First-principles data

According to DFT-r2SCAN, the complex formed by arsenic-site tellurium and a gallium vacancy in AsGa (charge -2, atom: Ga with 3 As at 2.44 to 2.45 Å and 1 Te at 2.63 Å, 2.6 Å from the defect) has a Ga Bader charge q (ground state) of 0.63 e and a change in Ga Bader charge relative to the perfect crystal of -0.04 e.
At the r2SCAN on r2SCAN+rVV10 geometries level, a surface Ga atom (bonded to 3 O, and to N of the adsorbate; level with the adsorbate-free surface's top heavy atom; Ga-O 1.82 to 1.95 Å, Ga-adsorbate N 2.01 Å) beside reacted SiMe2(NMe2)2 (split into C4H12NSi (on Ga and O) and C2H6N (on Ga)) on bare β-Ga2O3(010) (coverage 0.73 per nm²) (remark: the surface is metastable, as it has a lower form; other products may be lower) shows a ground-state q$_{Bader}$(Ga) of 1.84 e and a net Bader charge of the core-ionized gallium atom, core-hole charge included of 2.17 e.